Computed values

With HSE06+D3(BJ), we obtain for C₁₆H₁₄IN₃Te₂ (space group No. 1) (remark: doubtful) a harmonic average of the effective mass of holes over crystal directions of 2.321 mₑ.

With PET-MAD-S 1.6 (machine-learned potential), we obtain for Au₆BiPb (space group No. 25) (remark: doubtful: it relaxed to a cell whose proportions differ from the given one's by over 8%) a V/N of 21.4 Å3/atom.

With DFT-PBEsol, we obtain for CaN₂Sn (space group No. 59) an isotropic shear modulus μ (Hill approximation) of 46.85 GPa, a Young's modulus E in the Hill approximation of 121.5 GPa, a Poisson's ratio (Voigt–Reuss–Hill average) of 0.297, a longitudinal wave velocity of the polycrystalline aggregate of 5.632 km/s and a transverse sound velocity v_t of the polycrystalline aggregate of 3.025 km/s.

With PBEsol+DMFT, we obtain for LaMnNSi (space group No. 129) (-2.4% uniaxial strain along [001]) a largest persistent d-electron local moment in the paramagnet of 1.500 μB, a maximum instantaneous local moment of a d shell of 2.366 μB and a quasiparticle mass renormalization of 3.928.